Computed values

amorphous indium gallium oxide with an atomic In:Ga ratio of 1:2, O atom (bonded to 2 In and 1 Ga; 3.36 Å from the defect) at an O vacancy (charge 0; the missing O was bonded to 3 In and 1 Ga; nearest metals In at 1.7 Å, Ga at 2.1 Å, In at 2.3 Å, In at 2.4 Å and Ga at 3.0 Å) by r2SCAN meta-GGA (remark: such values missed their lab check; a learned potential made the glass) -> quadrupole coupling C_Q of ¹⁷O 3.32 MHz, field-gradient asymmetry η 0.08